Simulation summary

## gas-phase reaction ZrCp(NMe2)3 → ZrCpH(NMe2)2 + MeN=CH2
ωB97M-V//PBE0-D3(BJ) results
remark: not checked against measurements
ΔH‡ (298 K), one step: 181.8 kJ/mol
one-step activation free energy at 298 K and 1 bar: 187 kJ/mol
one-step activation free energy at 500 K and 1 bar: 189 kJ/mol
one-step activation free energy at 700 K and 1 bar: 192 kJ/mol

## gas-phase reaction TaMe5 + H2O → TaMe4(OH) + CH4
ωB97M-V//PBE0-D3(BJ) results
remark: not checked against measurements; the barrier from the reactants' complex may be much higher
single-step enthalpy of the transition state relative to separated reactants at 298 K: 6.9 kJ/mol
one-step free-energy barrier at T = 298 K and p = 1 bar, measured from the isolated reactants: 55 kJ/mol
one-step free-energy barrier at T = 500 K and p = 1 bar, measured from the isolated reactants: 86 kJ/mol
one-step free-energy barrier at T = 700 K and p = 1 bar, measured from the isolated reactants: 117 kJ/mol

## gas-phase abstraction Ru(cymene)(chd) + H → Ru(cyclo[CH2CHCHCHCHCH])(cymene) + H2, chd: 1,3-cyclohexadiene, cymene: p-cymene
r2SCAN-D4//ωB97X-D3(BJ) results
remark: the same calculation in ωB97M-V missed its lab check on activation energies
H(TS) − H(separated reactants) at 298 K on the doublet (S = 1/2) surface: -17.9 kJ/mol

## the gas-phase ligand exchange GaF3 + SiH2Cl2 → GaClF2 + SiH2ClF
PW6B95-D3(BJ)//ωB97X-D3(BJ) results
remark: not checked against measurements
enthalpy of activation at 298 K (singlet pathway, from separated reactants): -35.0 kJ/mol

## gas-phase reaction Rh(CH₂CHCH₂)(CO)₂ + HCOOH → Rh(HCOO)(CO)₂ + CH₃CHCH₂
PW6B95-D3(BJ)//ωB97X-D3(BJ) results
remark: the same calculation in ωB97M-V missed its lab check on activation energies; part of the path wasn't followed, so the barrier may be higher
enthalpy of activation at 298 K (singlet pathway, from separated reactants): 69.6 kJ/mol

## gas-phase reaction Si(tBu)(NMe2)3 → SiH(NMe2)3 + Me2C=CH2
ωB97M(2)//PBE0-D3(BJ) results
remark: not checked against measurements
ΔH‡ (298 K), one step: 361.6 kJ/mol

## the gas-phase protolysis Rh(Me-amd)(CO)2 + HCOOH → Rh(HCOO)(CO)2 + HMe-amd, HMe-amd: N,N'-dimethylacetamidine, Me-amd: N,N'-dimethylacetamidinate
r2SCAN-D4//ωB97X-D3(BJ) results
remark: the same calculation in ωB97M-V missed its lab check on activation energies; the saddle lies below the separated products
enthalpy of activation at 298 K (singlet pathway, from separated reactants): -7.1 kJ/mol

## the gas-phase reaction Sn(OMe)4 + HF → SnF(OMe)3 + MeOH
ωB97M-V//PBE0-D3(BJ) results
remark: not checked against measurements; the saddle lies below the separated products; the reactants first form a complex; the barrier from the reactants' complex may be much higher
single-step enthalpy of the transition state relative to separated reactants at 298 K: -38.5 kJ/mol
one-step free-energy barrier at T = 298 K and p = 1 bar, measured from the isolated reactants: 6 kJ/mol
one-step free-energy barrier at T = 500 K and p = 1 bar, measured from the isolated reactants: 35 kJ/mol
one-step free-energy barrier at T = 700 K and p = 1 bar, measured from the isolated reactants: 64 kJ/mol

## gas-phase reaction Nb(NEtMe)5 + H2O → Nb(NEtMe)4(OH) + HNEtMe
ωB97M-V//PBE0-D3(BJ) results
remark: not checked against measurements; the reactants first form a complex; the barrier from the reactants' complex may be much higher
single-step enthalpy of the transition state relative to separated reactants at 298 K: -3.0 kJ/mol
one-step free-energy barrier at T = 298 K and p = 1 bar, measured from the isolated reactants: 46 kJ/mol
one-step free-energy barrier at T = 500 K and p = 1 bar, measured from the isolated reactants: 80 kJ/mol
one-step free-energy barrier at T = 700 K and p = 1 bar, measured from the isolated reactants: 113 kJ/mol

## gas-phase reaction AlCl2(StBu) → AlCl2(SH) + Me2C=CH2
ωB97M(2)//PBE0-D3(BJ) results
remark: not checked against measurements
ΔH‡ (298 K), one step: 208.9 kJ/mol

## the gas-phase reaction InH2(SH) → InH + H2S
CCSD(T)//PBE0-D3(BJ) results
remark: not checked against measurements
ΔH‡ (298 K), one step: 191.4 kJ/mol

## gas-phase reaction SiCl3(CH2CH2CH3) + Si(OH)2(OSiH3)2 → Si(OH)(OSiH3)2(OSiCl2(CH2CH2CH3)) + HCl, second reactant: a molecular model of a geminal silanol; surface modeled: silica
ωB97M-V//ωB97X-D3(BJ) results
remark: not checked against measurements; part of the path wasn't followed, so the barrier may be higher
enthalpy of activation at 298 K (singlet pathway, from separated reactants): 47.3 kJ/mol

## the gas-phase reaction Ba(NEtMe)2 → BaH(NEtMe) + MeN=CHMe
ωB97M(2)//PBE0-D3(BJ) results
remark: not checked against measurements; the saddle lies below the separated products
ΔH‡ (298 K), one step: 91.2 kJ/mol

## the gas-phase reaction Ge(OiPr)4 + HF → GeF(OiPr)3 + iPrOH
ωB97M(2)//PBE0-D3(BJ) results
remark: not checked against measurements; the barrier from the reactants' complex may be much higher
single-step enthalpy of the transition state relative to separated reactants at 298 K: 26.2 kJ/mol

## the gas-phase silylation GeCl4 + SiHCl3 → GeCl3SiCl3 + HCl
PW6B95-D3(BJ)//ωB97X-D3(BJ) results
remark: not checked against measurements
enthalpy of activation at 298 K (singlet pathway, from separated reactants): 252.6 kJ/mol

## gas-phase reaction In(OiPr)3 + H2S → In(OiPr)2(SH) + iPrOH
ωB97M(2)//PBE0-D3(BJ) results
remark: not checked against measurements; the reactants first form a complex; the barrier from the reactants' complex may be much higher
single-step enthalpy of the transition state relative to separated reactants at 298 K: -40.1 kJ/mol

## reaction AlF₃(g) + SiH₄(g) → Al(SiH₃)F₂(g) + HF(g)
CCSD(T)//ωB97X-D3(BJ) results
remark: not checked against measurements
enthalpy of activation at 298 K (singlet pathway, from separated reactants): 167.5 kJ/mol

## gas-phase protolysis Ir(MeCp)(cod) + HCl → Ir(cod)Cl + MeCpH, MeCpH: 1-methylcyclopentadiene, cod: 1,5-cyclooctadiene
r2SCAN-D4//ωB97X-D3(BJ) results
remark: the same calculation in ωB97M-V missed its lab check on activation energies; the saddle lies below the separated products
enthalpy of activation at 298 K (singlet pathway, from separated reactants): 75.2 kJ/mol

## the gas-phase reaction Sc(OMe)3 → ScH(OMe)2 + HCHO
ωB97M-V//PBE0-D3(BJ) results
remark: not checked against measurements; the saddle lies below the separated products
ΔH‡ (298 K), one step: 180.2 kJ/mol
one-step activation free energy at 298 K and 1 bar: 184 kJ/mol
one-step activation free energy at 500 K and 1 bar: 185 kJ/mol
one-step activation free energy at 700 K and 1 bar: 185 kJ/mol

## gas-phase reaction Pb(NEtMe)4 → Pb(NHMe)(NEtMe)3 + C2H4
r2SCAN-D4//PBE0-D3(BJ) results
remark: not checked against measurements
ΔH‡ (298 K), one step: 208.6 kJ/mol

## gas-phase oxygen atom transfer reaction WOCl₄ + CO → WCl₄ + CO₂
r2SCAN-D4//ωB97X-D3(BJ) results
remark: the same calculation in ωB97M-V missed its lab check on activation energies; part of the path wasn't followed, so the barrier may be higher; a far lower saddle may exist; strong spin-orbit coupling is left out
enthalpy of activation at 298 K (singlet pathway, from separated reactants): 123.7 kJ/mol

## the gas-phase reaction Si(CH3)3(N(CH3)2) + C6H5OH → Si(CH3)3(OC6H5) + HN(CH3)2, second reactant: a molecular model of a phenolic hydroxyl; surface modeled: an oxidised carbon mask, or a resist
PBE0-D3(BJ)//ωB97X-D3(BJ) results
remark: not checked against measurements; part of the path wasn't followed, so the barrier may be higher
enthalpy of activation at 298 K (singlet pathway, from separated reactants): 43.6 kJ/mol

## gas-phase oxidative addition of CH₃OH to RhCl(CO)₂ to form RhH(CH₃O)Cl(CO)₂
r2SCAN-D4//ωB97X-D3(BJ) results
remark: the same calculation in ωB97M-V missed its lab check on activation energies
enthalpy of activation at 298 K (singlet pathway, from separated reactants): 41.2 kJ/mol

## gas-phase reaction Al(CH3CH(CH2)CH3)I2 → AlHI2 + CH3C(CH2)CH3
r2SCAN-D4//PBE0-D3(BJ) results
remark: the same calculation in ωB97M-V missed its lab check on main-group barriers; the saddle lies below the separated products
enthalpy of activation at 298 K for a single step: 92.9 kJ/mol